Calculated properties

cubic Na16W5Mo3O32 (P-43m, #215), Na_i defect by BEEF-vdW → binding energy of an extra sodium atom to the host lattice -2.08 eV, voltage for inserting one sodium atom -2.08 V, volume change on inserting one Na atom 23.6 Å3, change in total magnetic moment of the cell on adding one Na atom 1 Bohr magnetons, insertion voltage of the first Na atom -2.08 V